Calculated properties

[vdW-DF3-opt1] GeSc2HfO6 (P-6m2): computed bandgap = 0.0 eV
[r²SCAN] monoclinic Cu4O6PbSr (C2/m): shortest Sr–neighbor distance in the first coordination shell = 2.634 Å, maximum distance from Sr to its first-shell neighbors = 2.650 Å